Computed values

With r²SCAN, we obtain for Fᵢ–Cl_C in 4H-carborundum (4H phase, q = +2, C lattice site with 4 C–Si distances of 1.89 Å) (remark: such values missed their lab check) an initial-state C 1s core-level binding-energy shift relative to the perfect crystal (single atom 3.7 Å from the defect center, lower value of the 2 inequivalent sites at that distance) of 0.60 eV and an average initial-state C 1s core-level shift (CLS, binding-energy scale) from pristine bulk for 2 atoms in the shell 3.7 Å from the defect center, higher in value of the shell's 2 environments of 0.86 eV.